Calculated properties

## Ca8Au3Si12 (Amm2)
DFT (r2SCAN) results
E_hull (compound itself excluded from the hull): 26 meV/atom

## GeSiSe3 (P21/c)
r2SCAN+D4 results
mean atomic volume: 25.8 Å^3/atom

## Al3CrVSiO12 (P-1)
DFT (r2SCAN) results
modulus of elasticity in shear: 61 GPa
Young's modulus E: 155 GPa

## CaAgAsO4 (Cmcm)
hybrid DFT (HSE06) results
formation energy from the elements: -1.73 eV atom⁻¹